Simulation summary

crystal, symmetry, system, theory, remark, result
PtNi2, C2/m, "(100) slab, 7.7 Å film", MEAM (force field), -, surface energy 2.18 J/m²
Al8P3As2Sb3, Cm, "Se substituting for As (site 1 of 2), 1 in 4", DFT-r2SCAN, -, calculated widest gap near the Fermi level 0.590 eV; calculated gap between filled and empty levels 0.000 eV
Cr2Co3Ni3S8, F222, -, DFT-r2SCAN, doubtful, volume 17.6 Å³ per atom
ordered Ge0.5Si0.5O2, Pc, "(010) slab, 14.2 Å film", HSE06@PBE, -, ionization potential 9.37 eV
RbHgTlCl6, P312, -, MACE-MPA-0 (machine-learned potential), without LO-TO splitting, highest zone-center phonon frequency 254 cm⁻¹
InGa5P3As3, P3m1, "Pb substituting for In, 1 in 4", BEEF-vdW, doubtful, net spin moment of the cell 0.334 μB; largest spin moment on one atom 0.036 μB
YMnGeO5, P-1, "Al substituting for Ge, 1 in 4", DFT-r2SCAN, -, substitution energy -2.98 eV
CmPd3, -, "(111) film, about 7 Å thick, with Pb for the outermost Cm", DFT (LDA), -, spin polarisation near the Fermi level -1.49 %; largest spin moment on one atom 6.528 μB
LaYRuCu, F-43m, "(110) slab, 4.9 Å film", HSEsol+SOC, -, calculated band gap 0.00 eV
SrMgPd, -, "(100) film, about 8 Å thick, with Ni for the outermost Pd", DFT-PBEsol, -, mean distance to the nearest neighbour 2.748 Å; height between the outermost atoms 6.124 Å; distance from a replaced site to the nearest atom of the rest of the film 2.445 Å
Ti4C2AsP, P-6m2, "(11-20) slab, 6.3 Å film", r²SCAN+SOC, -, work function 4.03 eV
TiVGe, I4/mmm, "neutral N in an interstitial position, 30-atom cell", DFT-r2SCAN, -, density of states within about 0.4 eV of the Fermi level 0.497 states/eV per atom
ScZr4In, Cmmm, "(010) slab, 21.2 Å film", WC, -, density of states within about 0.2 eV of the Fermi level 1.415 states/eV per atom
BaAuIn2Ge, I4mm, "(100) surface, 9.3 Å film", DFT (LDA), -, calculated band gap 0.00 eV
Y2SSeH2, P-3m1, -, SG4, -, calculated band gap 1.78 eV
D0c Pt3Al, -, "Au substituting for Pt (site 1 of 2), 1 in 24", EV93, -, density of states within about 0.4 eV of the Fermi level 0.496 states/eV per atom
CuNi2TeO6, R3, "Bi substituting for Cu, 1 in 4", DFT-r2SCAN, doubtful, spin polarisation near the Fermi level -94.32 %
Pd3AuIn, Cmcm, "(100) slab, 9.2 Å film", r²SCAN+SOC, -, work function 4.81 eV
InGaSe2Te2, P1, -, DFT-PBEsol, -, mean electron effective mass 0.15 electron masses
Na2BaSiSe4, I-42m, "neutral Na monovacancy, 32-atom cell", DFT-r2SCAN, -, mean outward shift of the defect site's first shell of neighbours -0.085 Å; largest shift of a host atom 1.869 Å
Cu2CdSnSTe3, Cm, "Se substituting for Te (site 2 of 2), 1 in 12", DFT-PBEsol, -, substitution energy -0.34 eV
ilmenite-type cadmium metastannate, -, "Cu substituting for Cd, 1 in 8", DFT-r2SCAN, -, lattice constant a 5.472 Å; lattice constant c 14.92 Å; mean distance from the doped site to its 6 nearest neighbours 2.231 Å; change in volume per atom -1.638 %
FePd3Ni4, I4/mmm, -, SevenNet-l3i5 (machine-learned potential), -, volume 12.8 Å³ per atom
CoAl6Ge2, P-62m, "(10-10) surface, 23.0 Å film", HISS, -, density of states within about 0.2 eV of the Fermi level 0.188 states/eV per atom